Simulation summary

compound	space group	case	functional	remark	principal ⁴⁷Ti hyperfine value (smallest in size) [MHz]	principal ⁴⁷Ti hyperfine value (middle in size) [MHz]	principal ⁴⁷Ti hyperfine value (largest in size) [MHz]	core-polarization part of the isotropic ⁴⁷Ti hyperfine coupling [MHz]
rutile titanium dioxide	-	(H_i + Ga_Ti) complex, charge -1, spin 1/2, about C1 symmetry, nucleus: Ti with 6 O at 1.95 to 2.04 Å, with the most spin	DFT-HSE06	hardly checked against measurements for such a metal; much of the isotropic part may be the PAW potential's error; the orbital term is left out, and may be large	11.4	21.5	56.5	47.9
Si (silicon)	-	Ti_i, charge 0, spin 1, about C3v symmetry, nucleus: Ti with 10 Si at 2.43 to 2.78 Å, part of the defect and with the most spin	DFT-HSE06	transition-metal guests' couplings missed their lab check; the ground state is unsure; much of the isotropic part may be the PAW potential's error; the orbital term is left out, and may be large	15.4	15.4	20.4	31.5
HfO2	Pca21	Ti on Hf's site next to Y on Hf's site, charge 0, spin 1/2, about C1 symmetry, nucleus: Ti with 7 O at 1.88 to 2.29 Å, part of the defect, 2.15 Å from the atom with the most spin	DFT-HSE06	transition-metal guests' couplings missed their lab check; a lower, rearranged state exists; much of the isotropic part may be the PAW potential's error; the electron may be partly the host's own; the orbital term is left out, and may be large	2.99	3.50	3.98	-2.10